r²SCAN+rVV10//rev-vdW-DF2 run on the reaction BHOCH(CH2N(CH3)2)(CH3)* → BOCH(CH2N(CH3)2)(CH3)* + H* on Cu(111) (remark: the same calculation in rev-vdW-DF2 missed its lab check) finished: activation barrier from the adsorbed reactant = 0.38 eV
r²SCAN on r²SCAN+rVV10 geometries run on OH-terminated amorphous InGaZnO4 (6.9 OH nm⁻²), intact adsorbed ZnMe2, surface coverage 0.86 nm⁻² (remark: one small patch, and a learned potential made the glass; the surface is metastable, as it has a lower form) finished: shift of the vacuum level by the adsorbate (relative to the adsorbate-free surface) = 0.04 eV
LDA on r²SCAN geometries run on cubic AlIr (Pm-3m), (110) APB, fault vector 1/2[1-11], laterally relaxed away from the ideal geometry, at 3% compression along the fault normal, work against the constant normal stress included (remark: the same calculation in r2SCAN missed its lab check) finished: fault energy = 778 mJ/m²
transition-state theory on optB88-vdW//r²SCAN+rVV10 run on amorphous SiO2 with 4.1 OH per nm², reaction O-H* + CoCp2 → O-Co(C5H5)* + CpH (CoCp2 = bis(cyclopentadienyl)cobalt) at a full inhibitor layer of acetic acid (bound by AcOH + OH* → C2H3O2* + H2O; 3.4 per nm²), 1.45 nm² cell, gas at 10 Pa (remark: not checked against measurements; an unconfirmed saddle; one patch of a glass that a learned potential made; the slab has a lower form; with estimated vibrations) finished: Arrhenius activation energy of the reaction from the adsorbed state (250 °C) = 1.35 eV, log10 of the rate constant of the reaction from the adsorbed state in s⁻¹ (250 °C) = -2.1, log10 of the reverse rate constant in s⁻¹ (250 °C) = 10.8, log10 of the reaction probability per collision (250 °C) = -11.7
transition-state theory on r²SCAN+rVV10 run on wurtzite CoO(0001) with 5.7 bridging OH per nm² (a model of cobalt's native oxide), reaction [C5H7O2]* + MoCl5 → Cl* + [C5H7O2]MoCl4* at a full inhibitor layer of acetylacetone (enol) (bound by Hacac + OH* → C5H7O2* + H2O; 2.8 per nm²), less one molecule per cell,, 1.40 nm² cell, gas at 10 Pa (remark: not checked against measurements; with estimated vibrations) finished: log10 of the forward rate per site in s⁻¹, ignoring the reverse reaction (400 °C) = 4.1
r²SCAN on r²SCAN+rVV10 geometries run on bare Mo(110), C atom (bonded to 2 O and C, and to Mo of the surface) of intact adsorbed acetic acid, coverage 0.89 per nm² finished: Bader charge of C (ground state) = 0.62 e, Bader charge of C (with the core hole, counting its charge) = -0.13 e, adsorbate's gain of Bader electrons with the core hole (which overstates the charge transfer) = 0.69
DFT-PBEsol run on Ru self-diffusion along the Σ13 (31-40)[0001] symmetric tilt grain boundary in hcp Ru (remark: the same calculation in r2SCAN missed its lab check; may depend on the cell's width) finished: migration barrier of the Ru self-interstitial (along [5-720]) = 0.93 eV
DFT-HSE06 run on monoclinic hafnia (P21/c), Mo_i defect, charge -3, spin 1/2, about C1 symmetry, nucleus: O with 4 Hf at 2.11 to 2.25 Å, 3.63 Å from the atom with the most spin (remark: this charge is never the stable one) finished: net p spin on the atom (in its PAW sphere) = 0.009 electrons
ωB97M-V/SMD//B3LYP-D4 with 12 explicit outer waters run on solution-phase reaction C6H8O7 + [WO4]²⁻ → H2O + [WO2(C6H5O7)(OH)]²⁻ (solvent: water), ligand, in any protonation state: citrate (remark: not checked against measurements, and ωB97M-V/SMD's mean absolute error on binding constants is 1.8 log units) finished: log10 of the equilibrium constant at 25 °C = 9.9, standard Gibbs energy of reaction at 25 °C = -56.4 kJ/mol
r²SCAN+rVV10 run on amorphous Si3N4 with 4.3 NH2 and 4.3 NH per nm², reaction N-H* + Ru(acac)3 → N-Ru(acac)2* + Hacac (Ru(acac)3 = tris(acetylacetonato)ruthenium), 2.33 nm² cell (remark: its edge-sharing tetrahedra may be unusually reactive; one patch of a glass that a learned potential made; the slab has a lower form) finished: length of the new Ru-N bond in the product = 1.93 Å
DFT-r2SCAN run on CuAu-I AlAs2Ga, Na_Ga defect, ordered alloy finished: Bader charge of the Na atom (defect charge -1) = 0.78 e, Bader charge of the Na atom (defect charge -2) = 0.78 e
harmonic transition-state theory on optB88-vdW//rev-vdW-DF2 run on reaction Rh(acac)3* → Rh(CH3C(O)CHC(CH2)O)(acac)2* + H* on Rh(111) precovered with 23.5 B per nm², 1.57 nm² cell, acac: acetylacetonate (remark: the same calculation in rev-vdW-DF2 missed its lab check on clean surfaces' barriers; the surface itself rearranges; the layer rearranges into a higher form than its reference, and a lower one may exist; the layer has a lower arrangement that the search missed; the search may have missed a lower arrangement of the layer) finished: log10 of the backward rate constant in s⁻¹ (300 °C, per site at unit coverages) = -16.6
RPBE run on cubic nickel (Fm-3m), substitutional Ge (Ni site) at the 1/2⟨110⟩ dislocation of edge character, b = 1/2⟨110⟩, line direction ⟨112⟩, slip plane (111), defect spacing of 8.7 Å along the line finished: distance from Ge to its nearest atom (at the core) = 2.42 Å, Löwdin charge of Ge (at the core) = -0.76 e, Hirshfeld moment of Ge (at the core) = 0.04 μB, distance of its best site from the core's centre = 1.2 Å, excess Voronoi volume of its best site in the clean core = 5.1 %
r²SCAN + a Boltzmann size-effect model run on α-ThSi2-type lanthanum disilicide, monocrystalline with (110) top facet, current flow along [1-10], zero surface specularity (remark: not checked against measurements; its bulk resistivity comes from a calculation that missed its lab check) finished: square-wire resistivity at 295 K (5 nm wide) = 51.5 μΩ cm, square-wire resistivity at 295 K (10 nm wide) = 36.2 μΩ cm, square-wire resistivity at 295 K (20 nm wide) = 28.7 μΩ cm
transition-state theory with Eckart tunneling on PW6B95-D3(BJ)//ωB97X-D3(BJ) run on abstraction AlH(CH3)2(g) + CH3(g) → AlH(CH2)(CH3)(g) + CH4(g) finished: log10 of the rate constant in cm³ molecule⁻¹ s⁻¹ (100 °C, high-pressure limit) = -17.2, log10 of the rate constant in cm³ molecule⁻¹ s⁻¹ (200 °C, high-pressure limit) = -16.4, log10 of the rate constant in cm³ molecule⁻¹ s⁻¹ (300 °C, high-pressure limit) = -15.8, log10 of the rate constant in cm³ molecule⁻¹ s⁻¹ (400 °C, high-pressure limit) = -15.3
r²SCAN+rVV10 on rev-vdW-DF2 geometries run on bare Cu2O(111), ordered monolayer of the phosphonic acid C11H23O3P (R-PO(OH)2 → RPO3H* + H*, R = undec-10-enyl, H* on a surface anion) (remark: this kind of calculation missed its lab check; a non-stoichiometric surface may be more stable; at one density or more, not every molecule is bonded to the surface; at one density or more, protons moved, so the layer isn't quite the equation's product; at one density or more, includes a rearrangement of the surface) finished: packing density with the lowest energy per molecule (out of 3.23 and 4.84) = 3.23 molecules/nm²